triclinic KLaIn2I5Cl (P1, #1); PBEsol; lowest optical phonon at the zone centre (negative if imaginary) 25.28 cm⁻¹; mean electronic relative permittivity 4.404; long-wavelength refractive index (mean over directions) 2.099
trigonal ordered In0.5Ga0.5N (P3m1, #156), at 1.5 GPa; PBEsol; lowest optical phonon at the zone centre (negative if imaginary) 103.5 cm⁻¹; mean lattice thermal conductivity at 300 K 83.42 W/(m K); lattice thermal conductivity across the c axis at 300 K 90.35 W/(m K); lattice thermal conductivity along the c axis at 300 K 69.56 W/(m K); mean lattice thermal conductivity at 300 K with a single isotope of each element 87.56 W/(m K)
trigonal intermetallic CuAuAgIn2 (P3m1, #156); PBEsol; lowest optical phonon at the zone centre (negative if imaginary) 53.18 cm⁻¹
orthorhombic intermetallic Rh5Sn (Cmmm, #65); PBEsol; lowest optical phonon at the zone centre (negative if imaginary) 119.5 cm⁻¹
Au3AgNi2 (P4/mmm); r2SCAN; lowest optical phonon at the zone centre (negative if imaginary) 55.85 cm⁻¹
ferroelectric LiNbO3 (R3c), +0.5% biaxial strain in the (11-20) plane; r2SCAN; lowest optical phonon at the zone centre (negative if imaginary) 154.3 cm⁻¹
orthorhombic intermetallic TaMo5 (Cmmm, #65), +2% biaxial strain in the (001) plane, other dimensions held; EAM (force field); lowest optical phonon at the zone centre (negative if imaginary) 135.7 cm⁻¹
orthorhombic Mo2SiC (Imm2, #44); PET-MAD-S 1.6 (machine-learned potential); lowest optical phonon at the zone centre (negative if imaginary) 152.8 cm⁻¹
tetragonal cobalt aluminum germanide Co2AlGe (P4/mmm, #123), on the lattice of Co2AlSi; HSE06; lowest optical phonon at the zone centre (negative if imaginary) 195.1 cm⁻¹
tetragonal ZrCo2BSi (I4mm, #107); PBEsol; lowest optical phonon at the zone centre (negative if imaginary) 170.7 cm⁻¹; resistivity from phonons at 300 K (in the basal plane) 24.91 μΩ cm; resistivity from phonons at 300 K (along c) 10.32 μΩ cm; electron-phonon coupling constant λ 0.273; electrons' mean free path at 300 K 7.763 nm
PtCu2Al (P4/mmm); PBEsol; lowest optical phonon at the zone centre (negative if imaginary) 124.9 cm⁻¹; resistivity from phonons at 300 K (in the basal plane) 8.405 μΩ cm; resistivity from phonons at 300 K (along c) 14.18 μΩ cm; electron-phonon coupling constant λ 0.360; electrons' mean free path at 300 K 10.57 nm
rhombohedral intermetallic CoNi2Ag (R-3m, #166); EAM (force field); lowest optical phonon at the zone centre (negative if imaginary) 54.41 cm⁻¹
rhombohedral lead zirconium niobium oxide Pb2ZrNbO6 (R3m, #160); HSE06 (remark: doubtful: a missing or small moment may come from starting with too little spin, or none); lowest optical phonon at the zone centre (negative if imaginary) -37.82 cm⁻¹
GaAlO3 (P21/m), on the lattice of ScAlO3; PBEsol; lowest optical phonon at the zone centre (negative if imaginary) 103.0 cm⁻¹
trigonal In3Ga3Sb4As2 (P3m1, #156); PBEsol; lowest optical phonon at the zone centre (negative if imaginary) 24.73 cm⁻¹; mean lattice thermal conductivity at 300 K 7.079 W/(m K); lattice thermal conductivity across the c axis at 300 K 7.961 W/(m K); mean lattice thermal conductivity at 300 K with a single isotope of each element 7.127 W/(m K)
MgSc3O (Pm-3m); SevenNet-l3i5 (machine-learned potential); lowest optical phonon at the zone centre (negative if imaginary) 82.89 cm⁻¹